Formula  Space group  Case  Method  Result
cubic CdF$_2$(111) slab  -  d$_{slab}$ = 6.3 Å  PBE  mean distance to the nearest neighbour 2.374 Å; distance between the film's outermost nuclei 4.769 Å; shortest distance between two atoms 2.372 Å
ordered Sn$_{0.5}$Ge$_{2.5}$N$_4$  No. 6  -  PBEsol  shear modulus (Hill average) 64.90 GPa; Young's modulus (Hill average) 169.3 GPa; highest zone-centre vibration of the computed cell 914.9 cm⁻¹; energy of mixing from Sn3N4 and Ge3N4 in the P63/m structure 37.66 meV/atom; Poisson's ratio (Hill average) 0.304; Vickers hardness (empirical estimate) 9.800 GPa